Computed values

compound & space group & theory & volume [Å³/atom] \\
\hline
monoclinic Bi$_{4}$Au$_{2}$Rh & C2/m, No. 12 & r²SCAN+rVV10 & 25 \\